Computed values

Ir4Cu (space group I4/m), Ag substituting for Cu, 1 in 8 | HSE06 (remark: doubtful: it includes the strain energy of another functional's geometry) | substitution energy E$_{sub}$ 1.35 eV